Compound  Space group  System  Functional  Remark  Result  measured
NbVO5  Cm, #8  -  r²SCAN+D3(BJ)-ATM  -  atomic volume 13 Å³ per atom  -
Ge5Si9  R3m, #160  arsenic on the germanium site (site 4 of 5), 1/15 substitution  PBE  -  theoretical ε(lowest unoccupied) − ε(highest occupied) 0.000 eV  -
Ti2CuAl3  Cm, #8  zinc on the aluminum site (next to 4 Al, 2 Cu and 6 Ti), Zn doping level: 16.7%  PBE  -  lattice parameter along the a axis 9.015 Å; b lattice parameter 3.863 Å; cell parameter along the c axis 5.615 Å; avg. dopant–NN distance (12 neighbors) 2.790 Å; ΔV_atom/V_atom -0.505 %  -
Pb3CdZnSe5  Cm, #8  -  PBE  -  average distance from Pb to its 6 nearest neighbors 3.113 Å  -
Fe2O3  R-3c, #167  (0001) surface plane, thickness t = 8.8 Å  PBEsol  doubtful  specific surface energy 1.4 J/m²  Fe2O3 (haematite, R-3c): mean surface energy = 1.357 J/m² (surface free energy in vacuo)
GeSiP2  Cm  sheet, 1 layer  PBE+D3(BJ)  -  CBM depth below vacuum 4.0 eV  -
Ga2AlP2As  P3m1  (11-20) surface, 5.9 Å film  HSE06@PBE  -  theoretical smallest direct gap 1.277 eV  -
MoReS2Te2  Imm2, #44  tungsten on the molybdenum site, 1/4 substitution  PET-OMat-S (machine-learned potential)  -  substitutional energy 0.6 eV  -
CoCu2  Fm-3m, #225  (110) surface plane, thickness t = 3.9 Å  PBE  -  magnetization M 0.6 μB/atom  -
Al8SbAs5Bi2  I-42m, #121  -  PET-OMAD-S (machine-learned potential)  -  atomic volume 26 Å³ per atom  -
Si5C2Ge3  Cm, #8  neutral silicon-site vacancy (site 4 of 5), 30-atom supercell, elemental reference states  r2SCAN  doubtful: a label or description may not fit the structure that was computed  ΔEf 2.2 eV  -
wurtzite AlP  P63mc  (10-10) surface, 13.4 Å film  MS2  doubtful: it includes the strain energy of another functional's geometry  specific surface energy 0.9 J/m²  -
CdZnSn2O6  R3, #146  aluminum on the zinc site, 1/4 substitution  PBE+D3  doubtful: it includes the strain energy of another functional's geometry  substitutional energy -2.8 eV  -
MoSnSi  P3_212, #153  (0001) surface plane, thickness t = 4.7 Å  PBEsol  -  specific surface energy 1.3 J/m²  -
EuSe  Fm-3m, #225  -  PW91  -  largest local spin magnetic moment μ_spin 6.762 μ_B  ordered moment = 6.96 μB (NaCl type, for Eu, extrapolated to 0 K)
YNbO4  P2/c  -  PBEsol  -  theoretical smallest direct gap 3.727 eV  YNbO4 (C2/c): band gap = 4.1 eV
MnCoB4  Pmm2, #25  (110) surface plane, thickness t = 9.4 Å  PBEsol  doubtful  average nearest-neighbor distance 1.827 Å; height difference between the highest and lowest nuclei in the film 7.735 Å; minimum distance between any two atoms 1.681 Å  -
TaWSSe3  P3m1, #156  neutral interstitial oxygen, simulation box of 24 atoms  LDA  doubtful: the average over energy may be far from the value at the Fermi level itself, and can even change the other way  DOS near EF (about ±0.4 eV) 0.247 states/eV per atom  -
K2SbNbO6  Pmm2  neutral Sb vacancy, 40-atom cell  PBEsol  -  largest local spin magnetic moment μ_spin 0.512 μ_B  -
MoP  P-6m2  (11-20) surface, 9.7 Å film  PBE  -  work function Φ 4.6 eV  -
Li2CdSiGe2  R3m  (11-20) surface, 4.3 Å film  PBE  -  average nearest-neighbor distance 2.543 Å; height difference between the highest and lowest nuclei in the film 2.953 Å; minimum distance between any two atoms 2.389 Å  -
Ba6N2BiAs  Fm-3m  -  WC  doubtful: it includes the strain energy of another functional's geometry  ΔE_mix vs. Pm-3m Ba3NBi and Pm-3m Ba3NAs 5.003 meV atom⁻¹  -
TiSiGe  F222, #22  -  PBEsol  -  lattice parameter along the a axis 4.877 Å; b lattice parameter 8.350 Å; cell parameter along the c axis 8.620 Å; density 5.623 g/cm^3; average nearest-neighbor distance 2.571 Å; minimum distance between any two atoms 2.570 Å  -
CoAuSi4  C2/m, #12  neutral gold-site vacancy, 24-atom supercell, -0.8% in-plane biaxial strain, (10-10)-oriented in the ordered crystal's frame, pure-element reservoirs  MACE-MPA-0 (machine-learned potential)  -  ΔEf 0.6 eV  -
SnGeSe2  Pmc2_1, #26  -  LDA  doubtful: it includes the strain energy of another functional's geometry  formation energy -0.3 eV per atom  -
AlTaCSi  R3m, #160  (11-20) surface plane, thickness t = 4.6 Å  PBE  -  theoretical E_gap 0.0 eV  -
InGaAsSb  R3m, #160  (11-20) surface plane, thickness t = 8.8 Å  LAK  -  CBM depth below vacuum 3.8 eV  -
WMo3SSe7  P3m1  neutral W-on-Se antisite (site 5 of 7), 36-atom cell  PBE  doubtful: the moment doesn't fit the electron count, so bands are partly filled on this k-mesh  net spin magnetic moment per cell 1.25 μ_B; largest local spin magnetic moment μ_spin 0.964 μ_B  -
HfWFe2  P4/mmm, #123  (110) surface plane, thickness t = 8.5 Å  RPBE  doubtful  work function Φ 4.1 eV  -
HfTiSi4  F222, #22  neutral interstitial carbon, 36-atom supercell, elemental reference states  r2SCAN  doubtful: it includes the strain energy of another functional's geometry  ΔEf 2.0 eV  -
Ta2VC3  P-3m1, #164  (10-10) surface plane, thickness t = 5.4 Å  revPBE  -  DOS near EF (about ±0.2 eV) 0.380 states/eV per atom  -
Ta3MoW2N6  P3, #143  -  rVV10  doubtful: it includes the strain energy of another functional's geometry  ΔE_mix vs. P-6 TaMoN2 and P-6 TaWN2 -0.733 meV atom⁻¹  -